DFT results

When the Σ35 (513)[11-2] symmetric tilt grain boundary in CsCl-type IrAl is calculated with PBEsol + spin-orbit coupling + Landauer transport (remark: the same calculation in r2SCAN missed its lab check on pure metals' clean boundaries; may not be converged), the RA is 8.08 fΩ m², the average reflection probability R is 71.4 % and the Landauer G/A is 0.08838 ×10¹⁵ S/m². We ran LC-ωPBE-D3(BJ)/SMD//B3LYP-D4 on aqueous-phase Si–N bond breaking by HF in silicon nitride modeled by the SiF3-NH2 cluster (3 extra explicit H2O, [etchant] = 1 M, associative pathway) (remark: this method missed its lab check; in ωB97M-V/SMD it lies below a neighboring minimum, so is no barrier from that side) and found that its ΔG(separated reactants → TS2) at 25 °C (H transfer) is -15.0 kJ mol⁻¹. We ran r2SCAN+rVV10 on silicon-doped tetragonal-phase Hf0.5Zr0.5O2 (P42/nmc), doping level 6.25% of cation sites (in-plane lattice fixed to the polar phase's (001) plane at -1% biaxial strain, most stable orientation of this phase, one Hf15Zr15Si2O64 special quasirandom structure) (remark: the tetragonal cell is distorted, and is tetragonal only on average) and found that its cell volume per cation is 33.01 Å^3 and its in-plane film stress, averaged over the two in-plane directions (tensile > 0) is -3.4 GPa. We ran HSE06 on r2SCAN geometries on a Zn atom (bonded to 4 O at 1.86 to 2.11 Å) in amorphous oxide with a metal composition of In:Ga:Zn = 1:3:6 (quenched sample no. 1, free of defects) (remark: such values missed their lab check; a learned potential made the glass) and found that its QCC C_Q for Zn-67 is 27.9 MHz. When Ba-substituted m-phase Hf0.5Zr0.5O2 (P21/c) with a Ba cation fraction of 3.12% and a compensating O-vacancy fraction of 1.56% (in-plane lattice fixed to the polar phase's (111) plane at +3% biaxial strain, most stable orientation of this phase, one Zr16Hf15BaO63 special quasirandom structure) is calculated with r2SCAN+rVV10, the effective coordination number of oxygen is 3.3 and the mean bond length at O sites is 2.134 Å. When gaseous LaMe2 (name: dimethyllanthanum) is calculated with ωB97X-D3(BJ), the ZPE is 1.809 eV. We ran r²SCAN on Ga on Si's site next to interstitial C in 4H-SiC (P63mc) (4H polytype, charge -1, Cs symmetry, local vibrational mode: the highest of 2, mainly a stretch of C-C) and found that its proportion of the vibrational mode's kinetic energy localised on the carbon of the defect is 0.49, its fraction of the mode's kinetic energy on one C atom 1.34 Å from the defect C atom is 0.49 and its angle of the mode eigenvector to the crystallographic c axis at the defect's carbon atom is 82 degrees. We ran LAK + Boltzmann transport with a constant mean free path on Pd3Pb2As (Cmc21) (r2SCAN structure, axes c < b < a) (remark: the same calculation in r2SCAN missed its lab check) and found that its nH(295 K) from the magnitude of the mean Hall coefficient is 2.13 ×10²² cm⁻³ and its Hall mobility at 295 K normalized to a 1 nm mean free path is 1.22 cm2/V·s. We ran HSE06 ΔSCF on r2SCAN+rVV10 geometries on a surface O atom (bonded to H and 2 Hf, and to Hf of the adsorbate; donating an H bond to O; 0.5 Å below the adsorbate-free surface's top heavy atom) beside intact adsorbed Hf(MeCp)2Me(OMe) on hydroxylated monoclinic HfO2(-111), with 2.3 terminal OH and 2.3 bridging OH per nm² (coverage 0.76 per nm²) (remark: its lab check passed, but had no case like this) and found that its binding energy Eb of the oxygen 1s level with respect to the vacuum level of the surface without adsorbates (calibrated to one measured line) is 536.11 eV and its O 1s chemical shift referenced to the substrate's own O 1s line is 0.91 eV. When the band of the bend of SiH bonded to two Cl and O (mixed with the skeletal bend at SiH bonded to two Cl and O; the higher in wavenumber of 2 such; one mode per cell) at the reacting site after the step O-H* + SiHCl3 → O-SiHCl2* + HCl on amorphous SiO2 surface model (OH coverage = 4.1 nm⁻²) (lateral cell size 1.5 nm²) is calculated with GGA-PBEsol (remark: not checked against measurements; one small patch, and a learned potential made the glass; the product may have lower forms; rough, from few k-points), the IR band intensity per simulation cell (sum over both field directions parallel to the surface) is 150 km/mol. We ran ωB97M-V//r2SCAN+rVV10 on trisilylamine adsorbed on hydroxylated rutile SnO2(110), with 4.7 terminal OH and 4.7 bridging OH per nm² (coverage 0.78 per nm², intact) (remark: not checked against measurements; depends on the slab's thickness; at best metastable, as a reacted form is lower in r2SCAN+rVV10) and found that its ΔE_ads (negative means binding) is -0.60 eV. When PtLi (P-6m2, no. 187) is calculated with r2SCAN + Boltzmann transport (remark: this method missed its lab check), the a-axis phonon-limited resistivity at 373 K is 4.24 μΩ cm, the electron-phonon resistivity at 373 K along [001] is 14.8 μΩ cm and the average electrical resistivity over crystal directions at 373 K, phonon scattering only is 5.56 μΩ cm. When one HF molecule in amorphous SiBCN containing 8 atomic percent hydrogen (modeled as Si28B24N54C8H10) is calculated with PBE0-D3(BJ) on r2SCAN+rVV10 geometries (remark: not checked against measurements; the glass is a bond-switching model; for the intact gas, which may also react with the glass), the median over 5 cells of the minimum solution energy (relative to the free gas, negative if bound) is -0.69 eV. We ran r2SCAN+rVV10 on monoclinic (P21/c) Hf0.5Zr0.5O2 with W on 12.5% of the cation sites and compensating vacancies on 6.25% of the cation sites (stress-free, one quasi-random Zr14Hf12W4O64 cell) and found that its mean Born dynamical charge of W is 6.42 e, its mean Born dynamical charge of Hf is 5.24 e, its mean Born dynamical charge of Zr is 5.33 e and its mean Born dynamical charge of O is -2.55 e. When the gas-phase dissociative ionization e⁻ + AlCl3(NMe3) → AlCl3 + NMe3⁺ + 2 e⁻ is calculated with B2GP-PLYP-D3(BJ)//ωB97X-D3(BJ) (remark: not checked against measurements), the 0 K thermochemical limit for the reaction is 9.64 eV. We ran transition-state theory on HSE06-D3(BJ)//r2SCAN+rVV10 on phenol adsorbed on amorphous Al2O3 film surface with an areal OH density of 7.2/nm² (lateral cell area: 1.11 nm²) (remark: not checked against measurements; includes a surface proton's move; one patch of a glass that a learned potential made; the slab has a lower form) and found that its Ea(molecular desorption, 250 °C) in the Arrhenius rate law is 1.35 eV, its log10 of the rate constant for non-dissociative desorption in s⁻¹ at 150 °C is 2.1, its log10 of the rate constant for non-dissociative desorption in s⁻¹ at 250 °C is 5.2, its log10 of the rate constant for non-dissociative desorption in s⁻¹ at 350 °C is 7.2 and its log10 of the rate constant for non-dissociative desorption in s⁻¹ at 450 °C is 8.7. When m-ZrO2 (P21/c) with 12.5 cat.% Ce clustered on adjacent cation sites (unstrained Zr28Ce4O64 supercell) is calculated with HSE (remark: not checked against measurements), the direction-averaged optical permittivity is 4.61. When the molecular H2 interstitial defect in low-density a-InGaZnO4 (5.53 g/cc) (average over sites adjacent to voids) is calculated with r²SCAN (remark: a learned potential made the glass; not checked against measurements), the lowest single-jump migration energy Em of H2 (charge 0) is 0.57 eV and the minimum activation energy for one-step splitting of H2 into one metal-bonded H and one OH group at charge 0 is 0.69 eV. We ran PBEsol + non-self-consistent spin-orbit coupling on rescaled r2SCAN geometries on a freestanding nanowire (growth direction [100], diameter 0.98 nm) of Rh (Fm-3m, no. 225) (21 atoms in one repeat length) (remark: functionals differ widely on its moments) and found that its DOS at EF is 1.49 states/(eV atom). We ran optB88-vdW//rev-vdW-DF2 on ZnF2 on Ru(0001) (remark: the same calculation in rev-vdW-DF2 missed its lab check) and found that its binding energy to the surface (negative if bound) is -1.88 eV and its ΔEf (vs. Zn(s), HF(g), H2(g)) is -1.57 eV. We ran r2SCAN+rVV10 on the band of the antisymmetric N-H stretch of hydrogen-bonded NH2 bonded to Si (the higher in wavenumber of 2 such; one mode per cell) at the reacting site after the step N-MoF5* + N2H4 → N-MoF4(NHNH2)* + HF (earlier: MoF6 binds at N-H and loses F as HF; one surface proton had also moved) on β-Si3N4(0001) with NH2 and NH coverages of 6.0 and 6.0 nm⁻² (lateral cell size 1.5 nm²) (remark: such values missed their lab check in r2SCAN+rVV10; the product may have lower forms) and found that its harmonic frequency ω is 3651 1/cm and its ω_harm (D in place of H) is 2689 1/cm. We ran r2SCAN-D4//ωB97X-D3(BJ) on the polar dissociation of an isolated COBr molecule to CO⁺ and Br⁻ by electron impact (remark: not checked against measurements) and found that its 0 K thermochemical limit for the reaction is 10.85 eV. When an m-Hf0.5Zr0.5O2 (111) slab in vacuum (P21/c, 3 cation layers) (alternating Hf and Zr planes, 4 H2O adsorbed per 49 Å² cell on each surface) is calculated with r2SCAN+rVV10 (remark: not checked against measurements; sensitive to the arrangement of H; the k-mesh can miss a band edge), the χ (from bulk CBM, face with higher E_vac) is 2.12 eV and the electron affinity (EA) based on the bulk conduction band edge, on the side where the vacuum level is lower is 2.01 eV. When an ordered monolayer of the alkene C20H40 (Si-H* + R-CH=CH2 → Si-CH2CH2R*, R = octadecyl) on Si(111):H (1 H per topmost Si) (2-molecule cell, 3.13 molecules/nm²) is calculated with optB88-vdW on rev-vdW-DF2 geometries (remark: not checked against measurements), the reaction energy per molecule relative to the uncoated surface and gas-phase molecules (negative = favorable) is -3.41 eV.